Calculated properties

Q: What does DD-PBE0 on HSE06 geometries give for Hg on Al's site in wurtzite AlN in P63mc (charge 0, spin 1/2, about C3v symmetry, nucleus: Al with 4 N at 1.89 to 1.90 Å, 2.78 Å from the atom with the most spin) (remark: the isotropic part lacks core polarization)?
A: The isotropic hyperfine parameter a for ²⁷Al is 3.66 MHz and the ²⁷Al anisotropic hyperfine constant b (A∥ = a + 2b) is 0.33 MHz.

Task: estimate the HSE result for a Nb atom occupying an Al lattice site (Nb<sub>Al</sub>) in corundum (Al<sub>2</sub>O<sub>3</sub>) (charge -1, spin 3/2, about C3 symmetry, nucleus: Al with 6 O at 1.81 to 1.98 Å, 3.55 Å from the atom with the most spin, mean of 3 alike) (remark: the isotropic part lacks core polarization).
Answer: isotropic hyperfine parameter a for ²⁷Al 6.56 MHz and ²⁷Al anisotropic hyperfine constant b (A∥ = a + 2b) 0.57 MHz